{"compound": "Fe2Pt3Ni", "space_group": "P4/mmm", "system": "(110) surface, 3.8 Å film", "method": "DFT-r2SCAN", "density of states within about 0.2 eV of the Fermi energy [states/eV per atom]": 0.897, "spin polarisation in the vicinity of the Fermi level [%]": -68.99, "maximum local spin moment [Bohr magnetons]": 3.505}
{"compound": "Mo₄Cr(110)", "space_group": "I4/m", "system": "film 14.6 angstroms in thickness", "method": "DFT-r2SCAN", "density of states within about 0.2 eV of the Fermi energy [states/eV per atom]": 0.735}
{"compound": "CoCu₂Al₃(11-20)", "space_group": "P3m1", "system": "film 6.8 angstroms in thickness", "method": "vdW-DF-cx", "density of states within about 0.2 eV of the Fermi energy [states/eV per atom]": 0.603, "maximum local spin moment [Bohr magnetons]": 1.151}
{"compound": "SrMgZn₂Ge₂", "space_group": "P-3m1", "method": "GAM", "density of states within about 0.2 eV of the Fermi energy [states/eV per atom]": 0.243}
{"compound": "Au₃Ag₂(110)", "space_group": "I4/mmm", "system": "film 8.1 angstroms in thickness", "method": "DFT-r2SCAN", "remark": "doubtful", "density of states within about 0.2 eV of the Fermi energy [states/eV per atom]": 0.253}
{"compound": "RhAu₃Cu₄", "space_group": "C2/m", "method": "DFT-r2SCAN", "density of states within about 0.2 eV of the Fermi energy [states/eV per atom]": 0.309}
{"compound": "MgZrSb", "space_group": "P4/nmm", "method": "r2SCAN+rVV10", "density of states within about 0.2 eV of the Fermi energy [states/eV per atom]": 0.276}
{"compound": "BaCaCu₂Si₂(11-20)", "space_group": "P-3m1", "system": "film 8.2 angstroms in thickness", "method": "DFT-PBEsol", "density of states within about 0.2 eV of the Fermi energy [states/eV per atom]": 0.932}
{"compound": "Sb₃Te₂(11-20)", "space_group": "R-3m", "system": "film 10.5 angstroms in thickness", "method": "DFT-PBEsol", "density of states within about 0.2 eV of the Fermi energy [states/eV per atom]": 0.476}
{"compound": "Ti2Au2C", "space_group": "R-3m", "system": "(10-11) surface, 10.5 Å film", "method": "DFT-PBEsol", "density of states within about 0.2 eV of the Fermi energy [states/eV per atom]": 0.549}
{"compound": "Sr₂PdAg(110)", "space_group": "Fm-3m", "system": "film 5.3 angstroms in thickness", "method": "mTASK", "remark": "doubtful", "density of states within about 0.2 eV of the Fermi energy [states/eV per atom]": 0.486}
{"compound": "Cr₃CAs(110)", "space_group": "Cmcm", "system": "film 8.4 angstroms in thickness", "method": "DFT-PBEsol", "remark": "not the ground state; doubtful", "density of states within about 0.2 eV of the Fermi energy [states/eV per atom]": 0.887, "spin polarisation in the vicinity of the Fermi level [%]": -8.46, "maximum local spin moment [Bohr magnetons]": 1.931}